DFT (r2SCAN) gives interstitial O at the Σ7 (321)[-111] symmetric tilt grain boundary in bcc W (0 K tensile test normal to the grain boundary with no lateral cell relaxation, one O atom for every 0.38 nm² of boundary, 60-site bicrystal model measuring 5.5 Å in its narrowest direction with a boundary every 13 Å, original gauge length for strain taken as the clean bicrystal's length) (remark: not fully relaxed) a radius of the largest void, to the nearest nucleus (at 12% strain) of 2.7 Å and a largest lateral slip between neighbouring atoms (at 12% strain) of 1.1 Å.